DFT results

crystal, case, theory, remark, result
adsorbed BH3 on unpassivated Si(100) with a p(2×2) buckled-dimer reconstruction, "not dissociated, surface concentration 0.85E14 cm-2", ωB97M-V//r2SCAN+rVV10, "the same calculation in r2SCAN+rVV10 missed its lab check; partly dissociated, with a bond stretched by over 18%", adsorption energy with respect to 1/2 B2H6(g) -1.12 eV
atomic Si on the Ir(100) surface, "1.7 Si atoms/nm², most stable site", rev-vdW-DF2, "this method missed its lab check on pure metals; the real surface reconstructs, unlike this one", "adsorption energy (Si taken from solid Si, negative if exothermic) -2.27 eV"
one Ne atom on free-standing monolayer h-BN with a divacancy, -, r2SCAN+rVV10, r2SCAN+rVV10 missed its lab check on the few such cases measured, energy of physisorption (negative if energetically favourable) -0.054 eV; energy at the minimum within the aperture relative to the separated gas and sheet -0.060 eV
"AlCl3 adsorbate on a hydroxylated monoclinic HfO2(-111) surface with terminal and bridging OH coverages of 2.3 and 2.3 per nm², respectively", "not dissociated, surface concentration 0.76E14 cm-2", ωB97M-V//r2SCAN+rVV10, not checked against measurements, adsorption energy with respect to 1/2 Al2Cl6(g) -2.75 eV
AlMe3 adsorbed on α-cristobalite SiO2(101) with 4.9 Cl per nm², "not dissociated, surface concentration 0.61E14 cm-2", HSE06-D3//r2SCAN+rVV10, "not checked against measurements; at best metastable, as a reacted form is lower in r2SCAN+rVV10", Ead with ½ E(Al2Me6) as the gas-phase reference 0.05 eV
"one H2 molecule on free-standing monolayer 1H-WS2 with two S vacancies, one in each face and as close as they can be", -, r2SCAN+rVV10, r2SCAN+rVV10 missed its lab check on the few such cases measured; the molecule can also react with the sheet, energy of physisorption (negative if energetically favourable) -0.067 eV
"N-adatom 2×2 surface of AlN(0001), covered with H", "reaction InCH3(g) → InCH3* (adsorption of a growth species), surface cell area 1.00 nm²", HSE06-D3(BJ)//r2SCAN+rVV10, not checked against measurements; a bond of the slab itself opens, Ead (< 0 for a bound adsorbate) -1.66 eV
one Ar atom on free-standing graphene with a ten-atom hole (two fused rings) whose 8 rim atoms each carry one H, -, RPBE-D3(0) on r2SCAN+rVV10 geometries, r2SCAN+rVV10 missed its lab check on the few such cases measured, energy of physisorption (negative if energetically favourable) -0.117 eV
atomic N on the Si-terminated C54-TiSi2(111) surface, "axes a < b < c, 1.5 N atoms/nm², most stable site", RPBE on rescaled rev-vdW-DF2 geometries, the same calculation in rev-vdW-DF2 missed its lab check on pure metals; the clean surface is partly reconstructed, energy change on dissociating gaseous NH3 into one N adatom and 3/2 H2(g) (negative if energy is released) 0.04 eV
trimethylaluminium on clean Ru(0001), "not dissociated, surface concentration 0.99E14 cm-2", vdW-DF2, "the same calculation in r2SCAN+rVV10 missed its lab check; at best metastable, as a reacted form is lower in r2SCAN+rVV10", Ead with ½ E(Al2Me6) as the gas-phase reference -0.68 eV
atomic H on the ferromagnetic Ni(111) surface, "2.1 hydrogen atoms per square nanometre, energetically most favourable site", rev-vdW-DF2, this method missed its lab check on pure metals, adsorption energy of H relative to ½ H2(g) (negative = exothermic) -0.54 eV
adsorbed H atom on IrAl(110) with mixed Al–Ir termination, "2.0 hydrogen atoms per square nanometre, energetically most favourable site", BEEF-vdW on rescaled rev-vdW-DF2 geometries, the same calculation in rev-vdW-DF2 missed its lab check on pure metals, adsorption energy of H relative to ½ H2(g) (negative = exothermic) -0.42 eV
O(ads) on the Rh (110) facet, "1.6 oxygen atoms per square nanometre, energetically most favourable site", BEEF-vdW on rescaled rev-vdW-DF2 geometries, the same calculation in rev-vdW-DF2 missed its lab check on pure metals, O adsorption energy E_ads referenced to gas-phase H2O minus H2 (negative values are exothermic) 0.31 eV
"one CO molecule on free-standing nanoporous graphene (a C10 unit of two fused rings removed, 8 edge atoms each passivated by one H)", -, HSE06-D3(BJ) on r2SCAN+rVV10 geometries, r2SCAN+rVV10 missed its lab check on the few such cases measured, energy of physisorption (negative if energetically favourable) -0.151 eV
"AlMe3 adsorbed on fluorinated wurtzite ZnO(0001), with 5.6 bridging F per nm²", "not dissociated, surface concentration 0.92E14 cm-2", ωB97M-V//r2SCAN+rVV10, "not checked against measurements; the slab has an unscreened polarization field; at best metastable, as a reacted form is lower in r2SCAN+rVV10; a bond of the surface opens", Ead with ½ E(Al2Me6) as the gas-phase reference -1.41 eV
"AlMe3 adsorbed on hydroxylated tetragonal SrTiO3(001), SrO-ended, with 3.3 OH that bridge two Sr and 3.3 lattice OH per nm²", "not dissociated, surface concentration 0.83E14 cm-2", rev-vdW-DF2//r2SCAN+rVV10, "not checked against measurements; the real surface's reconstruction is left out; the surface is metastable, as it has a lower form; a bond of the surface opens", Ead with ½ E(Al2Me6) as the gas-phase reference -1.77 eV